Calculated properties

Task: estimate the PET-OMAD-S (machine-learned potential) result for Tl4InGa3Se8 (thallium indium gallium selenide) (P-42m).
Answer: transverse acoustic velocity v_T in polycrystalline form 1.417 km/s and Θ_D (elastic) 159.3 K